Computed values

* Sr3AsN (space group Pnma), light: sun, lifetime: 1, gap: HSE06, bands: semilocal: HSE06, with r2SCAN's spin-orbit correction computed band gap in the cell 1.55 eV
* Ca9La3Ni3Ti5TaN18 (space group Fmm2): DFT-r2SCAN volume 14.8 Å³/atom